Task: estimate the DFT-r2SCAN result for Mn_Al at the Al core of the 90° Shockley partial dislocation in AlAs (aluminum arsenide) (F-43m) (Burgers vector 1/6⟨112⟩, line along ⟨110⟩, glide plane (111), core structure: glide set, with the double-period reconstruction, one defect per 16.1 Å of line) (remark: this method missed its lab check in Si).
Answer: binding energy to the dislocation in charge state 0 (positive = attractive) 0.95 eV